Mg3Hf2TiZr3Pd3 (space group Cmm2); WC (remark: doubtful: it includes the strain energy of another functional's geometry); energy of mixing from MgHfZrPd and MgTiZrPd in the P4mm structure 7.815 meV/atom